rev-vdW-DF2 gives the bond scission of adsorbed Co(PF₃)₄ that gives Co(PF₃)₃* and PF₃* on the Si-terminated (111) surface of CoSi₂ (remark: the saddle is mainly another motion than the bond's breaking) a transition-state Co–P bond length for the bond being broken of 2.19 Å, a ν‡ (magnitude of the imaginary frequency, fixed slab) of 52 1/cm, a total net Bader charge of the adsorbed species in the TS geometry of 0.01 e and a ZPE correction to E_a,fwd of -0.01 eV.